compound  symmetry  case  functional  result
Al2SeS  P-6m2  on the lattice of Ga2SeS  PBE+D3(BJ)  avg. NN distance rNN 2.392 Å; mean Al-site bond distance (CN = 4) 2.432 Å
WVTe₄  -  2D form, on the lattice of WMoTe4  r2SCAN  avg. NN distance rNN 2.717 Å; thickness between the outermost atoms 4.074 Å; mean V-site bond distance (CN = 8) 2.765 Å
27R-SiC  R3m  -2.4% uniaxial strain along [1-100], other dimensions held  PBEsol  avg. NN distance rNN 1.860 Å; min. Si–1NN distance 1.859 Å; first-shell Si bond distance (max.) 1.888 Å
L12 Pt₃Al  -  on the lattice of Pt3In  PBEsol  avg. NN distance rNN 2.823 Å; mean Al-site bond distance (CN = 12) 2.823 Å
calcite CaCO3  R-3c  +2.25% shear strain between [1-100] and [0001]  r2SCAN  avg. NN distance rNN 1.503 Å; min. O–1NN distance 1.291 Å; first-shell O bond distance (max.) 1.291 Å
D022 TiAl3  I4/mmm  +3% biaxial strain in the (001) plane, other dimensions held  PBEsol  avg. NN distance rNN 2.783 Å; min. Al–1NN distance 2.783 Å; first-shell Al bond distance (max.) 2.906 Å
Ba₂SnPbO₆  Fm-3m  +2% biaxial strain in the (001) plane, other dimensions held  PBE  avg. NN distance rNN 2.299 Å; min. Ba–1NN distance 3.046 Å; first-shell Ba bond distance (max.) 3.075 Å
MnZn4S5  P3m1  +3% shear strain between [0001] and [1-100]  PBE  avg. NN distance rNN 2.364 Å; min. S–1NN distance 2.357 Å; first-shell S bond distance (max.) 2.410 Å
TiV3O8  P2/m  -2.25% biaxial strain in the (001) plane, other dimensions held  PBEsol  avg. NN distance rNN 1.878 Å; min. V–1NN distance 1.857 Å; first-shell V bond distance (max.) 1.921 Å
WMo₃SSe₇  -  2D form, +2% biaxial strain in its plane  r2SCAN  avg. NN distance rNN 2.513 Å; thickness between the outermost atoms 3.357 Å; min. Se–1NN distance 2.542 Å; first-shell Se bond distance (max.) 2.563 Å
Y5Si3  P63/mcm  -1.5% uniaxial strain along [0001], other dimensions held  r2SCAN  avg. NN distance rNN 2.939 Å; min. Y–1NN distance 2.905 Å; first-shell Y bond distance (max.) 3.765 Å
CdSn3O4  -  sheet, -2% uniaxial strain in its plane, at right angles to a shortest lattice vector  PBEsol  avg. NN distance rNN 2.199 Å; thickness between the outermost atoms 2.275 Å; min. Cd–1NN distance 2.183 Å; first-shell Cd bond distance (max.) 2.183 Å; transverse in-plane strain ε_trans 0.019 %